Calculated properties

We ran PBE on Ti2TaBa3O9 in P4/mmm (-1.5% strain applied along the [110] axis) and found that its ΔE vs. the undeformed cell is 2.577 meV/atom and its σ_uniaxial (tensile > 0) is -3.949 GPa.
When Ga3ScMg2O8 in Cm (under biaxial strain of +0.75% in the (001) plane) is calculated with MACE-MPA-0+D3(BJ) (machine-learned potential), the ΔE vs. the undeformed cell is 0.802 meV/atom and the mean in-plane stress (negative in compression) is 1.512 GPa.
We ran r²SCAN on InSc5N6 in Cmmm (under biaxial strain of -1% in the (100) plane) and found that its ΔE vs. the undeformed cell is 3.483 meV/atom and its mean in-plane stress (negative in compression) is -4.549 GPa.
We ran PET-OMAD-S+D3(BJ) (machine-learned potential) on BiSb3Se3Te3 in R3m (-2.25% biaxial (001) strain at constant perpendicular cell length) and found that its ΔE vs. the undeformed cell is 9.549 meV/atom and its mean in-plane stress (negative in compression) is -2.615 GPa.